{"formula": "arsenic on the gallium site near the HfO2/GaAs(110) interface", "case": "1.1 Å from interface 2 toward the GaAs bulk, bottom (110) GaAs/HfO2 boundary, bonds to 3 As + 1 O", "xc": "HISS", "remark": "one site in one model; a metastable level in HSE06; the same calculation in HSE06 missed its lab check", "ε(+2/+1) − E_VBM, GaAs [eV]": 0.39}